First-principles data

formula & space group & system & functional & computed energy band gap [eV] & observed \\
\hline
BaBe2ZnB2O6F2 & P-3 & at 2 GPa & HSE06 & 7.31 & - \\
Sn4Ta4TeSe3 & I4mm, No. 107 & (001) plane strained biaxially by -2% & HSE06+D3(BJ) & 0.00 & - \\
Sr2Pd3CuBi4 & P-4m2, No. 115 & - & mBEEF & 0.00 & - \\
Pt3Se & Cmcm, No. 63 & - & HSE06 & 0.00 & - \\
ordered CaTe0.5Se0.5 & P4/mmm, No. 123 & - & HSE06 & 0.86 & - \\
In2PbFeCl6 & R-3 & -1.6% uniaxial strain along [11-20] & PBEsol & 0.00 & - \\
FeCoMn & Pnma & - & HSE06 & 0.00 & - \\
Zr2TaMn3 & P4/mmm, No. 123 & - & optPBE-vdW & 0.00 & - \\
Ba2SrV2O8 & R-3m, No. 166 & - & evGW0@PBEsol & 6.74 & - \\
tungsten & Fd-3m, No. 227 & (001) plane strained biaxially by +2.25% & MN12-SX & 0.00 & unstrained W (Im-3m): band gap 0 eV (a metal, no gap) \\
BaLaCuS2Se & Cmcm, No. 63 & biaxially strained by +3% in the (100) plane, cell otherwise fixed & HSE06 & 2.08 & - \\
LiTlO & Pmmn, No. 59 & - & HSE06 & 1.29 & - \\
MnAlCl6 & C2/m, No. 12 & - & PBEsol+DMFT & 0.58 & - \\
Sc3Pd2GaSn3 & P-6, No. 174 & - & r²SCAN+SOC & 0.00 & - \\
Cu2GeP2 & I-42d & - & PBEsol & 0.00 & - \\
ZnMn2TiO6 & R3, No. 146 & - & r²SCANh & 1.96 & - \\